Simulation summary

With DFT (PBE), we obtain for cubic Ni (nickel) (space group No. 225) a bulk modulus of 206 GPa. In the lab, it shows a bulk modulus of 177.3 GPa (soft).
Calculations on Fe2PI (space group P-6m2) with PET-OMat-S (machine-learned potential) yield a bulk modulus of 54 GPa.
Calculations on trigonal ordered Sc₀.₅Ga₀.₅N (space group No. 156) (lattice parameters set to InGaN₂ values) with DFT (PBE) yield a bulk modulus of 119 GPa.
Calculations on In3AlN4 (space group Pm) with GFN1-xTB (tight binding) yield a bulk modulus of 80 GPa.
Calculations on rocksalt lanthanum phosphide (space group No. 225) with PET-MAD-S 1.6 (machine-learned potential) yield a bulk modulus of 78 GPa. As measured, LaP (Fm-3m) has a bulk modulus of 67 GPa.
With GFN1-xTB (tight binding), we obtain for Ti (space group Fm-3m) a bulk modulus of 155 GPa. Experimentally, Ti (hcp, P63/mmc) has a bulk modulus of 110 GPa.
Calculations on MgB2Si2 (space group Pnnm) with MACE-MPA-0 (machine-learned potential) yield a bulk modulus of 115 GPa.
Calculations on Fe3Si (space group Pm-3m) with MACE-MPA-0 (machine-learned potential) yield a bulk modulus of 173 GPa.
Calculations on L12 Pt3Zn (space group Pm-3m) with DFT (PBEsol) yield a bulk modulus of 246 GPa.
With PET-OMat-S+D3(BJ) (machine-learned potential), we obtain for trigonal Al₃Ga₃PAs₅ (space group No. 156) (lattice parameters set to In₃Al₃PAs₅ values) a bulk modulus of 40 GPa.
Calculations on ScInGaN3 (space group C2/m) with DFT (PBE) yield a bulk modulus of 183 GPa.
Calculations on Fe2CoPd (space group P-6m2) with SevenNet-0 (machine-learned potential) yield a bulk modulus of 183 GPa.
With PET-OMAD-S (machine-learned potential), we obtain for orthorhombic Al₄NbTi (space group No. 38) a bulk modulus of 109 GPa.
Calculations on monoclinic Co₃RuSi₈ (space group No. 12) with MACE-MPA-0 (machine-learned potential) yield a bulk modulus of 175 GPa.
Calculations on γ-titanium aluminide with DFT (PBEsol) yield a bulk modulus of 117 GPa. In the lab, TiAl (γ, P4/mmm) shows a bulk modulus of 110 GPa (298 K).
With Stillinger-Weber (force field), we obtain for trigonal HgCd₅Se₅Te (space group No. 156) a bulk modulus of 50 GPa.
With DFT (PBE), we obtain for hexagonal GaSb (gallium antimonide) (space group No. 186) (lattice parameters set to InSb values) a bulk modulus of 15 GPa. Measurements on unstrained GaSb (F-43m) find a bulk modulus of 56.5 GPa.
With DFT (PBEsol), we obtain for Pd (space group Fm-3m) a bulk modulus of 206 GPa. Measurements on it find a bulk modulus of 193 GPa (fcc, 298 K, from elastic constants).
Calculations on orthorhombic Co₅IrTi₂ (space group No. 38) with MACE-MPA-0 (machine-learned potential) yield a bulk modulus of 187 GPa.
With PET-OMat-S (machine-learned potential), we obtain for tetragonal FeMnNb₂ (space group No. 123) a bulk modulus of 187 GPa.
Calculations on trigonal ordered Cs₀.₅K₀.₅Br (space group No. 164) with DFT (PBEsol) yield a bulk modulus of 13 GPa.
Calculations on PbGeSi6 (space group P3m1) with GFN1-xTB (tight binding) yield a bulk modulus of 65 GPa.
With Stillinger-Weber (force field), we obtain for rhombohedral ordered Cd₀.₅Zn₀.₅Se (space group No. 160) a bulk modulus of 60 GPa.
Calculations on B2 RuV with DFT (PBEsol) yield a bulk modulus of 277 GPa.
Calculations on cubic ordered Si₀.₈₇₅Ge₀.₁₂₅ (space group No. 215) with r2SCAN meta-GGA yield a bulk modulus of 94 GPa.
Calculations on Ba2Si (space group Fm-3m) with DFT (PBE) yield a bulk modulus of 22 GPa.
With PET-OMAD-S (machine-learned potential), we obtain for orthorhombic PbCsClI₂ (space group No. 47) a bulk modulus of 17 GPa.
Calculations on Li2CaMgP2O8 (space group P-3) with DFT (PBE) yield a bulk modulus of 92 GPa.
With DFT-LDA, we obtain for NaCl-type potassium bromide a bulk modulus of 21 GPa. Experiment gives it a bulk modulus of 15.1 GPa (rock salt, single crystal, from stiffness constants).
Calculations on wurtzite SiGe (space group P63mc) with r2SCAN meta-GGA yield a bulk modulus of 85 GPa.
Calculations on cubic ordered Sc₀.₂₅Al₀.₇₅N (space group No. 221) with PET-OMat-S (machine-learned potential) yield a bulk modulus of 221 GPa.
With PET-OMAD-S (machine-learned potential), we obtain for TiN (space group Fm-3m) (on the lattice of HfN) a bulk modulus of 120 GPa. As measured, unstrained TiN (cubic, Fm-3m) has a bulk modulus of 325 GPa.